Simulation summary

At the LDA level, Nb2Cu3 in Immm (on the lattice of Nb2Pd3) shows a DOS within ~0.2 eV of E$_{F}$ of 0.808 states/eV per atom.
According to LDA, KHI$_{2}$ in R$\bar{3}$m has a hole effective mass (harmonic mean over directions) of 0.987 m_e.
At the r2SCAN level, B19 MoIr in Pmma (-3% uniaxial strain along [001]) shows a maximum first-shell bond length around iridium of 2.775 Å and an average transverse strain of 0.752 %.
At the LDA+SOC level, Sr2PtH4 in I4/mmm (-1% biaxial strain in the (001) plane) shows a mean atomic volume of 13.3 A^3/atom.
According to LDA, ordered Ga$_{0.75}$Al$_{0.25}$As$_{0.5}$Sb$_{0.5}$ in R3m (+2% axial strain in the [1$\bar{1}$00] direction) has an E$_{strained}$ − E$_{unstrained}$ of 2.535 meV/atom and a stress along the uniaxial loading direction (positive for tension) of 1.727 GPa.
At the HISS level, CsK$_{2}$TlCl$_{4}$ in P2/m ((001)-plane biaxial strain: +0.8%) shows a calculated E$_{g}$^dir of 5.569 eV, an E$_{strained}$ − E$_{unstrained}$ of 0.302 meV/atom and a direction-averaged in-plane stress σ$_{ip}$ (positive for tension) of 0.173 GPa.
At the PET-OMat-S (machine-learned potential) level, Cu$_{2}$Ag in P4/nmm (remark: doubtful: the cell is unstable against strain in DFT) shows an elastic modulus C$_{11}$ of 106.3 GPa, an elastic modulus C$_{12}$ of 115.3 GPa, an elastic modulus C$_{13}$ of 88.61 GPa, an elastic modulus C$_{33}$ of 158.3 GPa and an elastic modulus C$_{44}$ of -29.16 GPa.
According to PET-OMat-S (machine-learned potential), HfPdTe$_{4}$ in P$\bar{3}$m1 has a lowest zone-center optical phonon frequency (negative if imaginary) of 16.76 1/cm.
At the AM05 level, V$_{6}$IrNi in Pm$\bar{3}$ shows a DOS within ~0.2 eV of E$_{F}$ of 0.980 states/eV per atom.
At the HSE06 level, TaTiC in P31m shows a mean atomic volume of 13.3 A^3/atom.
At the OFR2 level, CoB$_{2}$ in P6$_{3}$/mmc (in the RuB$_{2}$ lattice) shows a DOS within ~0.2 eV of E$_{F}$ of 0.658 states/eV per atom.
At the r²SCAN+rVV10+SOC level, PbGeS$_{2}$ in Amm2 shows a mean atomic volume of 22.6 A^3/atom.